At the optB86b-vdW on r2SCAN geometries level, tin diffusing interstitially in Ti₅Si₃ (pentatitanium trisilicide) in P6₃/mcm (remark: not checked against measurements; a structure wasn't relaxed in its final electronic state) shows a migration energy along [001] of 2.83 eV, an upper bound on the migration barrier for three-dimensional diffusion of 5.57 eV, a formation energy of the highest transition state for Sn migration, referenced to bulk Sn of 3.70 eV, a ΔE (true interstitial − most stable form, on a host atom's site) of 1.16 eV and a diffusion barrier between interstitial sites, excluding paths that rest on a host atom's site of 1.66 eV.

At the r²SCAN level, hydrogen diffusing interstitially in C (carbon) in Fd3̄m (path: the lowest for long-range travel, charge -1) shows an Em of 2.46 eV.

At the RPBE level, complex of one Al atom on an Sc site and one Sc vacancy in Al₃Sc (scandium trialuminide) in Pm3̄m (remark: the same calculation in r2SCAN missed its lab check on diffusion in compounds) shows an Em of 3.03 eV, an Ea of diffusion including the defect formation energy, stoichiometric compound at 300 °C of 5.65 eV and a migration barrier Em (reference: lowest metastable intermediate on the minimum-energy path) of 1.86 eV.

According to GGA-PBEsol, diffusion of the interstitial C along the Σ5 (310)[001] symmetric tilt grain boundary in CsCl-type NiAl (remark: not checked against measurements) has a migration energy along [001] of 0.55 eV, a migration energy along [13̄0] of 1.84 eV, a migration barrier along the easiest direction, referenced to bulk of 0.13 eV and a migration barrier in the easiest direction minus the bulk's, plus the segregation energy of -1.82 eV.

At the optB86b-vdW on r2SCAN geometries level, aluminum diffusing by the vacancy mechanism in Os (osmium) in P6₃/mmc (substitutional on the Os site, paired with V_Os) (remark: not checked against measurements) shows a barrier to migration parallel to the (001) plane of 2.92 eV, an upper bound on the migration barrier for three-dimensional diffusion of 2.98 eV, a maximum saddle-point energy of the dopant-moving jumps, with the lowest dopant–vacancy pair as zero of 0.82 eV and a solute–vacancy binding enthalpy at 0 K (positive when the pair is bound) of 0.37 eV.

According to RPBE, the Al adatom on Al-terminated Os2Al3-type Ru2Al3(101) (ideal cut, lowest-energy termination) (remark: the same calculation in r2SCAN missed its lab check on pure metals' adatoms; a lower path may exist; this ideal face wouldn't be stable in equilibrium; uses lower magnetic states in which it wasn't relaxed) has a migration barrier perpendicular to [010] of 2.29 eV.

According to GGA-PBEsol, diffusion of the Al self-interstitial along the metastable form of the coincidence interface of NiAl(110) with N-terminated wurtzite AlN(000-1) (8:11 heterointerface supercell, azimuthal angle 12.4°, misfit strain of 3.7% and -2.7% accommodated in AlN) (remark: the same calculation in r2SCAN missed its lab check; an idealized interface; the defect's lowest form includes an antisite, and might come apart; a path might leave an antisite behind; the clean interface may be only metastable) has a migration energy along [11̄0] of 1.52 eV.

According to GGA-PBEsol, Liᵢ in LiAl (lithium aluminide) in Fd3̄m (remark: the same calculation in r2SCAN missed its lab check on diffusion in compounds) has an Em of 0.13 eV.

According to RPBE on r2SCAN geometries, ruthenium diffusing by the vacancy mechanism in TiTaN₂ in I4₁/amd (alloy with ordered site occupancy, diffusing atom at a N lattice site, forming a pair with a missing N atom) (remark: not checked against measurements; activation energies built on it missed their lab check) has a migration energy for three-dimensional diffusion of 1.97 eV and a maximum saddle-point energy of the dopant-moving jumps, with the lowest dopant–vacancy pair as zero of 1.95 eV.

At the r²SCAN level, the Ni adatom on Ni/Si-terminated fluorite NiSi2(331) (bulk-terminated, minimum-surface-energy termination) (remark: this method missed its lab check on pure metals' adatoms; a lower path may exist; this ideal face wouldn't be stable in equilibrium) shows a migration energy along [1̄10] of 1.64 eV, a migration barrier along [1̄10] relative to the lowest metastable state on the path of 1.47 eV and a migration barrier perpendicular to [1̄10] of 2.45 eV.

At the RPBE level, diffusion of the Si vacancy in bulk tetragonal WSi2 (remark: the same calculation in r2SCAN missed its lab check) shows a migration energy barrier of 0.62 eV.

At the r²SCAN level, Siᵢ in Pd₂Si (dipalladium silicide) in P6̄2m (remark: this method missed its lab check on diffusion in compounds; the crystal distorts easily, so it may depend on the cell) shows an activation energy for migration along [001] of 0.00 eV and a c-axis diffusion activation energy Q, E_f + Em, stoichiometric composition at 300 °C of 0.55 eV.

At the RPBE on r2SCAN geometries level, cobalt diffusing interstitially in ZrB₂ (zirconium boride) in P6/mmm (remark: not checked against measurements) shows a barrier to migration parallel to the (001) plane of 1.60 eV, a migration energy for three-dimensional diffusion of 1.80 eV, a ΔE (true interstitial − most stable form, on a host atom's site) of 0.96 eV and a diffusion barrier between interstitial sites, excluding paths that rest on a host atom's site of 0.64 eV.

According to PBEsol on r2SCAN geometries, V_Ta migration in TaB₂ (tantalum diboride) in P6/mmm (matrix self-diffusion) (remark: not checked against measurements; activation energies built on it missed their lab check) has a barrier to migration parallel to the (001) plane of 6.43 eV and an upper bound on the migration barrier for three-dimensional diffusion of 8.74 eV.

At the GGA-PBEsol level, Fe migration by the interstitial mechanism in HfO2 in Pca21 (path: the lowest for long-range travel along one line, charge +3) (remark: a change of spin could lower the barrier; not checked against measurements) shows an Em of 3.00 eV.

At the r²SCAN level, diffusion of the Ga_Ti-V_Ti complex in C54-titanium disilicide (path: the lowest for long-range travel along one line) (remark: not checked against measurements) shows an Em of 3.68 eV, a migration volume (positive if pressure raises the barrier) of 12.6 Å^3, a rate of change of the diffusion barrier with equibiaxial tensile strain in the (001) plane of -159 meV/% and a dE_m/dε (uniaxial stress ∥ [100], tensile ε > 0) of -12 meV/%.

At the r²SCAN level, diffusion of the Ga_B-V_B complex in zinc-blende boron nitride (path: the lowest for long-range travel, charge -3) (remark: not checked against measurements) shows an Em of 3.30 eV, a migration volume (positive if pressure raises the barrier) of 0.3 Å^3, a lowest slope of migration energy vs. tensile biaxial strain in the (001) plane among hop orientations of -123 meV/%, a biaxial strain sensitivity of the activation energy for migration, (001) plane, tension positive, signed maximum over orientations of 174 meV/%, a min. dE_m/dε over orientations (uniaxial stress ∥ [110], tensile ε > 0) of -80 meV/% and a largest (most positive) strain coefficient of the migration energy among orientations, under uniaxial tension along [110] of 100 meV/%.

According to optB86b-vdW on r2SCAN geometries, Ru migration by the vacancy mechanism in Mo2N in I41/amd (on Mo's site, paired with a vacancy of Mo) (remark: not checked against measurements; the host's order may not be its lowest; the perfect host can distort, which makes this less sure; a lower path may be missing; activation energies built on it missed their lab check) has a barrier to migration parallel to the (001) plane of 2.45 eV, an upper bound on the migration barrier for three-dimensional diffusion of 2.63 eV and a maximum saddle-point energy of the dopant-moving jumps, with the lowest dopant–vacancy pair as zero of 2.17 eV.

According to r²SCAN, complex of one Si atom on an Ca site and one Ca vacancy in CaSi (calcium monosilicide) in Cmcm (remark: this method missed its lab check on diffusion in compounds; a lower path may exist; uses lower magnetic states in which it wasn't relaxed) has a migration barrier along the a axis of 0.90 eV, an activation energy for diffusion along a (formation + migration), stoichiometric crystal at 300 °C of 4.48 eV, a b-axis migration barrier of 0.90 eV, an E_f + Em for diffusion along [010], stoichiometric crystal at 300 °C of 4.48 eV, an activation energy for migration along [001] of 0.76 eV and a c-axis diffusion activation energy Q, E_f + Em, stoichiometric composition at 300 °C of 4.34 eV.

At the RPBE on r2SCAN geometries level, germanium diffusing by the vacancy mechanism in TiAl₃ (titanium trialuminide) in I4/mmm (substitutional on the Al site, paired with V_Al) (remark: not checked against measurements; an upper bound; activation energies built on it missed their lab check) shows a barrier to migration parallel to the (001) plane of 0.93 eV, an upper bound on the migration barrier for three-dimensional diffusion of 1.22 eV and a maximum saddle-point energy of the dopant-moving jumps, with the lowest dopant–vacancy pair as zero of 0.72 eV.

According to RPBE, diffusion of the Al vacancy along the coincidence interface of Al3Sc(111) with O-terminated α-quartz SiO2(0001) (matched at 3:4 surface cells, rotated by 30°, SiO2 strained by 1.7% and 1.7%) (remark: the same calculation in r2SCAN missed its lab check; an idealized interface; a lower structure may exist) has a migration energy along [101̄] of 1.70 eV, a migration energy along [1̄21̄] of 1.70 eV, a migration barrier along the easiest direction, referenced to bulk of 0.79 eV and a migration barrier in the easiest direction minus the bulk's, plus the segregation energy of -0.91 eV.

At the r²SCAN level, cobalt diffusing by the vacancy mechanism in Ta₂AlC in P6₃/mmc (substitutional on the Al site, paired with V_Al) (remark: not checked against measurements; a lower path may be missing; activation energies built on it missed their lab check) shows a barrier to migration parallel to the (001) plane of 0.86 eV and a maximum saddle-point energy of the dopant-moving jumps, with the lowest dopant–vacancy pair as zero of 0.86 eV.

At the GGA-PBEsol level, an adatom of tungsten on (310)-oriented b.c.c. tungsten (bulk-truncated surface) (remark: the same calculation in r2SCAN missed its lab check) shows a migration energy along [001] of 2.10 eV, a diffusion activation energy (formation + migration) along [001] of 2.43 eV, a migration barrier perpendicular to [001] of 2.91 eV and a diffusion activation energy EA ⊥ [001] (formation plus migration) of 3.23 eV.

At the r²SCAN level, chlorine diffusing interstitially in θ-aluminium oxide in C2/m (path: the lowest for long-range travel along one line, charge -1) (remark: not checked against measurements) shows an Em of 0.44 eV, a migration volume (positive if pressure raises the barrier) of 0.9 Å^3, a rate of change of the diffusion barrier with equibiaxial tensile strain in the (001) plane of -187 meV/% and a dE_m/dε (uniaxial stress ∥ [100], tensile ε > 0) of -188 meV/%.

At the HSE06 level, magnesium diffusing interstitially in InP (indium monophosphide) (path: the lowest for long-range travel, charge +2) shows an Em of 1.03 eV.

At the PBEsol on r2SCAN geometries level, ruthenium diffusing interstitially in NiSi (nickel monosilicide) in Pnma (cell setting with b < a < c) (remark: not checked against measurements) shows a migration energy along [010] of 2.93 eV, an upper bound on the migration barrier within the (001) plane of 3.48 eV, an upper bound on the migration barrier for three-dimensional diffusion of 3.48 eV, a formation energy of the highest transition state for Ru migration, referenced to bulk Ru of 3.71 eV, a ΔE (true interstitial − most stable form, on a host atom's site) of 2.10 eV and a diffusion barrier between interstitial sites, excluding paths that rest on a host atom's site of 1.69 eV.

According to optB86b-vdW on r2SCAN geometries, manganese diffusing interstitially in TiAlN₂ in I4₁/amd (ordered phase of the alloy) (remark: not checked against measurements) has a migration energy for three-dimensional diffusion of 0.72 eV and a formation energy of the highest transition state for Mn migration, referenced to bulk Mn of 7.94 eV.

According to optB86b-vdW on r2SCAN geometries, copper diffusing interstitially in Hf (hafnium metal) in P6₃/mmc (remark: not checked against measurements; a lower path may be missing; activation energies built on it missed their lab check) has a migration energy along [001] of 0.44 eV and an upper bound on the migration barrier for three-dimensional diffusion of 0.44 eV.

According to GGA-PBEsol, diffusion of the B_Al-V_Al complex in AlN (aluminium nitride) (path: the lowest for long-range travel within one plane, charge -3) (remark: not checked against measurements) has an Em of 1.82 eV.

According to optB86b-vdW on r2SCAN geometries, ruthenium diffusing by the vacancy mechanism in TiB₂ (titanium diboride) in P6/mmm (substitutional on the Ti site, paired with V_Ti) (remark: not checked against measurements; activation energies built on it missed their lab check) has a barrier to migration parallel to the (001) plane of 5.68 eV, an upper bound on the migration barrier for three-dimensional diffusion of 8.86 eV and a maximum saddle-point energy of the dopant-moving jumps, with the lowest dopant–vacancy pair as zero of 5.42 eV.

At the PBEsol on r2SCAN geometries level, Ti migration by the interstitial mechanism in TaSi2 in P6222 (remark: not checked against measurements) shows a migration energy along [001] of 0.53 eV, a migration energy for three-dimensional diffusion of 0.61 eV and a formation energy of the highest transition state for Ti migration, referenced to bulk Ti of 5.11 eV.

According to r²SCAN, diffusion of the O vacancy in bulk rock-salt MgO (charge +2) (remark: not checked against measurements; no finite-size charge correction) has a migration energy barrier of 2.23 eV.